Computed values

Task: estimate the rev-vdW-DF2 result for Mo(cyclo[CCHCHCHCHCH])(C6H6) adsorbed on Mo(111).
Answer: shortest bond from adsorbate Mo to surface Mo 2.60 Å, shortest bond from adsorbate C to surface Mo 2.24 Å, shortest bond from adsorbate H to surface Mo 2.08 Å, longest C-C bond length within the adsorbate 1.48 Å and longest Mo-C bond length within the adsorbate 2.49 Å

Q: What does rev-vdW-DF2 give for Mo(N(CH3)2)4(NH3) adsorbed on Mo/N-terminated β-Mo2N(001) (remark: some starts fell apart, so it may be short-lived)?
A: The shortest bond from adsorbate Mo to surface Mo is 2.91 Å, the shortest bond from adsorbate N to surface Mo is 2.17 Å, the longest Mo-N bond length within the adsorbate is 2.55 Å and the longest C-N bond length within the adsorbate is 1.48 Å.